HSE06 hybrid DFT gives Al6 As7 B1 (R3m) (in the unit cell of Al₆BP₇) a theoretical minimum vertical band gap of 1.458 eV. MACE-MPA-0 (machine-learned potential) gives Pb3 Se5 Sn3 Te1 (P3m1) a GH of 19.58 GPa, an isotropic Young's modulus in the Voigt–Reuss–Hill (VRH) scheme of 50.76 GPa, an elastic tensor component C11 of 68.52 GPa, an elastic tensor component C12 of 25.39 GPa, an elastic tensor component C13 of 33.22 GPa and an elastic tensor component C33 of 53.82 GPa. HSE06 hybrid DFT gives Cd1 Ni8 (I4/mmm) a mean atomic volume of 12.2 Å^3/atom. HSE06+BSE gives O8 P1 Sc2 V1 (I4̄m2) a ground-state direct-exciton binding energy of 0.883 eV, a lowest bright exciton energy of 3.954 eV and a refractive index n at 589 nm with electron-hole interaction of 2.134. PBEsol+DMFT predicts that Au6 Co1 Mn1 Pt1 (Cm) has a largest long-lived d-shell local moment in the paramagnetic state of 4.033 μB and a largest instantaneous d-shell magnetic moment of 4.114 μB. r2SCAN meta-GGA gives Mo6InSi (P4/mmm) an elastic tensor component C33 of 290.2 GPa, an elastic tensor component C44 of 115.5 GPa, a polycrystalline Poisson's ratio ν (Hill average) of 0.369, a vL (polycrystal) of 5.790 km/s, a transverse acoustic velocity vT in polycrystalline form of 2.640 km/s and a Debye temperature derived from elastic moduli of 354.1 K. DFT (PBEsol) predicts that Co1 Ga1 Ni1 Ru1 (F4̄3m) has a density of states N(E) averaged over approximately EF ± 0.2 eV of 1.018 states/eV per atom, a Fermi velocity averaged over the Fermi surface of 1.949 10⁵ m/s, a DOS spin polarization near EF of 15.37 % and a largest on-site spin moment of 1.114 μB. PET-MAD-S 1.6 (machine-learned potential) gives L12 VCo₃ (+3% equibiaxial strain in (111)) an energy difference ΔE with respect to the unstrained lattice of 29.51 meV atom⁻¹ and an average of the two in-plane principal stresses (tension taken as positive) of 14.12 GPa.